{"compound": "Al6La", "space_group": "Pm-3m", "method": "DFT (r2SCAN)", "remark": "doubtful: the average over energy may be far from the value at the Fermi level itself, and can even change the other way", "density of states within about 0.2 eV of the Fermi level [states/eV per atom]": 0.898}
{"compound": "Ge2HfV", "space_group": "P4/mmm", "method": "DFT (r2SCAN)", "remark": "not the ground state", "density of states within about 0.2 eV of the Fermi level [states/eV per atom]": 0.451, "mean Fermi velocity [10⁵ m/s]": 2.975, "spin polarisation near the Fermi level [%]": 51.71, "largest spin moment on one atom [μB]": 1.387}